Q: What does DFT (r2SCAN) give for Sc and Sn on each other's sites in ScCu4Sn [F-43m] (charge: 0)?
A: The antisite pair formation energy (nearby sites) is 0.25 eV.

Q: What does DFT (r2SCAN) give for one aluminum and one germanium atom with their lattice sites swapped in monoclinic Sr3Al2Ge4 [C2/m] (charge: 0)?
A: The antisite pair formation energy (nearby sites) is 1.08 eV.